Computed values

* CoAl (Pm-3m), in hydrostatic tension: r²SCAN elastic modulus under equal triaxial loading (3B = 3 × bulk modulus) 600 GPa